Task: estimate the r²SCAN result for Bi₃SbV₄O₁₆ (space group P2, no. 3) (-1.6% biaxial strain in the (100) plane).
Answer: energy difference ΔE with respect to the unstrained lattice 3.255 meV/atom and direction-averaged in-plane stress σip (positive for tension) -2.159 GPa